{"formula": "CH3CHOH(a) → CH2CHOH(a) + H(a) on the W(110) facet", "xc": "rev-vdW-DF2", "C-H distance in the transition state (breaking bond) [Å]": 1.50, "magnitude of the transition state's imaginary frequency (rigid slab) [cm-1]": 1003, "net Bader charge on the adsorbate in the transition state [e]": -0.64, "zero-point correction to the forward barrier [eV]": -0.15}
{"formula": "amorphous In-Ga-Zn oxide (In:Ga:Zn = 1:1:4)", "case": "O atom (neighbours Ga at 1.83 Å (which has 4 O), Ga at 1.85 Å (4 O), In at 2.23 Å (6 O); 2.88 Å from the defect) at an O vacancy holding one H (charge +1; as H on metal; the missing O was bonded to 1 In, 1 Ga and 1 Zn; nearest metals In at 1.8 Å, Zn at 2.5 Å, Ga at 2.6 Å, In at 3.2 Å and Zn at 3.4 Å)", "xc": "LAK on r2SCAN geometries", "remark": "such values missed their lab check; a learned potential made the glass", "quadrupole coupling C_Q of ¹⁷O [MHz]": 5.19, "field-gradient asymmetry η": 0.09}
{"formula": "gaseous TiFCl2", "case": "name: dichlorofluorotitanium", "xc": "r2SCAN-D4//ωB97X-D3(BJ)", "remark": "not checked against measurements", "adiabatic ionization energy [eV]": 8.80, "vertical electron affinity [eV]": 1.25, "adiabatic electron affinity [eV]": 1.57, "anion vertical detachment energy [eV]": 2.02}
{"formula": "indium gallium zinc oxide (InGaZnO4)", "sg": "#10", "case": "N incorporated on the O sublattice complexed with the In vacancy, spin-1 complex of charge 0 on the In site whose bonds to 6 O average 2.19 Å and the O site whose bonds to 1 Ga and 3 In average 2.15 Å, roughly C1 symmetry, Ga/Zn row-ordered model", "xc": "PBEsol on HSE06 geometries", "remark": "such values missed their lab check; not corrected for spin contamination; values under 150 MHz may be the supercell's", "zero-field splitting D (spin-spin part only) [MHz]": 26511, "size of the zero-field splitting E (spin-spin part only) [MHz]": 112}
{"formula": "the gas-phase oxidative addition RhCl(PF3)2 + Si2H6 → Rh(SiH3)2Cl(PF3)2", "xc": "transition-state theory with Eckart tunneling on ωB97M-V//ωB97X-D3(BJ)", "remark": "this method missed its lab check on rates; in ωB97M-V at 300 °C it's limited by collisions, so only an upper bound; overstated, as the saddle lies below the reactants; may be far slower at low pressure", "log10 of the reaction probability per collision (100 °C, high-pressure limit)": 0.0, "log10 of the reaction probability per collision (200 °C, high-pressure limit)": 0.0, "log10 of the reaction probability per collision (300 °C, high-pressure limit)": 0.0, "log10 of the reaction probability per collision (400 °C, high-pressure limit)": -0.1}
{"formula": "unsupported 2-cation-layer ZrO2 (110) slab cleaved from the tetragonal P42/nmc phase", "case": "2 adsorbed H2O per face per 26 Å² surface unit cell, indices based on a 3.6 × 3.6 × 5.2 Å unit cell", "xc": "r2SCAN+rVV10", "remark": "not checked against measurements", "effective coordination number in cation layer 1 (counted from the surface, mean of both faces)": 7.1}
{"formula": "amorphous oxide with a metal composition of In:Ga:Zn = 4:1:1", "case": "Zn atom (neighbours O at 1.91, 1.94, 2.05 and 2.08 Å; H at 1.99 Å; nearest metal In at 2.99 Å; 1.99 Å from the defect) at interstitial H (charge 0; as H on metal; nearest metals Zn at 2.0 Å, In at 2.2 Å, Zn at 2.6 Å, In at 2.8 Å and In at 3.1 Å)", "xc": "LAK on r2SCAN geometries", "remark": "a learned potential made the glass; the structure isn't a minimum in HSE06; this form is never the stable one in HSE06", "net s spin on the atom (in its PAW sphere) [electrons]": -0.011, "net p spin on the atom (in its PAW sphere) [electrons]": -0.008, "net d spin on the atom (in its PAW sphere) [electrons]": 0.039}
{"formula": "an isolated pair of neutral B and Cu atoms", "case": "lowest electronic state found, head-on collision, by centre-of-mass energy", "xc": "scalar-relativistic LDA", "remark": "not checked against measurements", "distance of closest approach (at 1 eV) [Å]": 1.311, "distance of closest approach (at 3 eV) [Å]": 1.243, "distance of closest approach (at 10 eV) [Å]": 1.095, "distance of closest approach (at 30 eV) [Å]": 0.899, "distance of closest approach (at 100 eV) [Å]": 0.684, "distance of closest approach (at 300 eV) [Å]": 0.506}